Simulation summary

La(Zr) in monoclinic ZrO2 [P2_1/c, #14] (charge +1, spin 1, about C1 symmetry, nucleus: Zr with 7 O at 2.05 to 2.21 Å, 2.05 Å from the atom with the most spin) was studied in r2SCAN on HSE06 geometries (remark: a lower, rearranged state exists; the isotropic part is numerically unsure by about 3 MHz; the isotropic part lacks core polarization; in a test radical the isotropic part was over 25% off the all-electron value), where its a_iso(⁹¹Zr) equals 6.55 MHz.
Within r2SCAN-D4//ωB97X-D3(BJ), dissociative electron ionisation of an isolated Sn(SH)2 molecule into Sn(SH)⁺, neutral SH and 2 outgoing electrons (remark: not checked against measurements) is found to have a 0 K thermochemical threshold energy of 10.21 eV.
Within r2SCAN+rVV10, the reaction Ru(dmbd)(CO)3 → Ru(dmbd)(CO)2* + CO (Ru(dmbd)(CO)3 = tricarbonyl(2,3-dimethylbutadiene)ruthenium) at a full inhibitor layer of (dimethylamino)trimethylsilane (bound by SiMe3(NMe2) + H* → SiC3H9* + C2H7N; 0.7 per nm²) on methylated a-SiO2 slab modeling SiOCH, bearing 2.8 Si-CH3 groups and 1.4 OH groups per nm² (cell footprint 1.45 nm²) (remark: not checked against measurements; a product has no bond to the surface, and might desorb; one patch of a glass that a learned potential made; the slab may have a lower form) is found to have a ΔE, separated reactants → adsorbed products of 1.07 eV and a ΔE_rxn (separated reactants → separated products) of 1.24 eV.
Within harmonic transition-state theory on optB88-vdW//rev-vdW-DF2, the decomposition of surface-bound SiH3N(CH3)2 to surface-bound N(CH3)2 and SiH3 on silicon-terminated TaSi2(10-12) (remark: the same calculation in rev-vdW-DF2 missed its lab check on barriers; the saddle has no imaginary mode on a rigid slab) is found to have a log10 of the forward rate constant in s⁻¹ at 200 °C of 10.4, a log10 of the forward rate constant in s⁻¹ at 300 °C of 10.8, a log10 of the forward rate constant in s⁻¹ at 400 °C of 11.2, a log10 of the reverse reaction rate per site in s⁻¹ at unit coverages and 300 °C of 7.4 and a log10 of the reaction probability per incident gas molecule at 300 °C of 0.0.
The jump of one solute In atom into a neighboring Mo vacancy in Mo [Im-3m] (2.73 Å jump with fractional vector 0.5, 0.5, 0.5) was studied in DFT-PBEsol (remark: not checked against measurements), where its migration energy Em equals 0.47 eV.
The reaction Ge-S + H2O → Ge-OH + H-S of one molecule with one Ge-S bond in GeS2 (amorphous) (attack on Ge bonded to 4 S, cleaving one typical 2.23 Å bond to S that bridges 2 Ge at 109°) was studied in transition-state theory on r2SCAN+rVV10 (remark: not checked against measurements; a learned potential made the glass; other bonds change too; may be several orders of magnitude too high; rough, as the saddle's unstable mode wasn't resolved; no tunnelling or back reaction), where its log10 of the reaction rate per bond in s⁻¹ at 25 °C, in equilibrium with the gas at 1 bar equals -8.3.
Within r2SCAN+rVV10//rev-vdW-DF2, the reaction Ru(Me-amd)(CO)2* → Ru(Me-amd)(CO)* + CO* on Al-terminated RuAl(100) (Me-amd: N,N'-dimethylacetamidinate) (remark: this method puts whole depositions too far uphill) is found to have a surface reaction energy ΔE, each adsorbate in its own cell of 0.95 eV.
Glide on (111) with slip vector 1/2[1-10] in intermetallic TiAl [P4/mmm, #123] (2% biaxial compressive strain in the plane) was studied in DFT-r2SCAN (remark: not checked against measurements; a lower, probably false magnetic state was set aside), where its γus (normal and lateral relaxation) equals 615 mJ/m² and its normalised shear displacement at the peak of the γ-line, relaxed laterally and along the normal equals 0.34.